DFT results

- AlIn6As6P (R3m): r2SCAN+D3(BJ) (remark: doubtful: it includes the strain energy of another functional's geometry) ΔH_f -0.39 eV/atom
- Ba8Ge2AsP (I4/mmm): HSE ΔH_f -0.76 eV/atom
- W-Ir compound W3Ir (Pm-3n): LDA ΔH_f -0.03 eV/atom
- Y-Zn-Al compound Y2ZnAl (P4/mmm): LDA (remark: doubtful: it includes the strain energy of another functional's geometry) ΔH_f -0.40 eV/atom
- Ta-W-Nb-Mo compound Ta3W6NbMo2 (Immm): PET-OMat-S (machine-learned potential) ΔH_f -0.10 eV/atom
- Mo-Ir-Ni compound Mo2IrNi (Cmmm): HSE (remark: doubtful: it includes the strain energy of another functional's geometry) ΔH_f -0.07 eV/atom
- Ca5SSe4 (Immm): GGA-PBEsol ΔH_f -2.08 eV/atom
- Sr-In compound Sr3In4 (Immm): PET-OMAD-S (machine-learned potential) ΔH_f -0.46 eV/atom
- tantalum niobium carbide TaNbC2 (P-6m2): HSE ΔH_f -0.53 eV/atom
- barium aluminum silicide Ba2Al7Si (P-4m2): r2SCAN+SOC ΔH_f -0.26 eV/atom
- La-Pt-Zn-Ag compound La2Pt4Zn3Ag (C222): r2SCAN+D3(BJ) ΔH_f -0.80 eV/atom
- Ni2V2GeSi (P4mm): r2SCAN-L ΔH_f -0.35 eV/atom
- Na2YInO4 (P2/m): WC ΔH_f -2.40 eV/atom
- Ba-Y compound Ba3Y (P4/mmm): r²SCAN ΔH_f 0.18 eV/atom
- potassium rubidium zinc selenide KRbZnSe2 (Ima2): LDA ΔH_f -1.05 eV/atom
- Sc-Ru-Al compound Sc2Ru3Al (Cmmm): r2SCAN+SOC ΔH_f -0.61 eV/atom
- Ba-Sr-Pd-Ag compound BaSr3Pd4Ag2 (C2): PET-OMAD-S (machine-learned potential) ΔH_f -0.48 eV/atom
- CaRaBaSO6 (F-43m): r2SCAN+D3(BJ) ΔH_f -2.43 eV/atom
- Ta-Nb-Fe compound TaNbFe (Imma): r²SCAN ΔH_f 0.18 eV/atom
- Al4As3Bi (P-43m): HSE (remark: doubtful: it includes the strain energy of another functional's geometry) ΔH_f -0.44 eV/atom
- Mo-Ru compound Mo5Ru (P4/mmm): PET-MAD-S 1.6 (machine-learned potential) ΔH_f 0.07 eV/atom
- Mg-Nb-In compound Mg2NbIn (P4/mmm): r²SCAN ΔH_f -0.02 eV/atom
- HgNa2Br2I2 (P1): TM (remark: doubtful: it includes the strain energy of another functional's geometry) ΔH_f -1.07 eV/atom
- Cu3AsSe3S (R3m): r2SCAN-L ΔH_f -0.18 eV/atom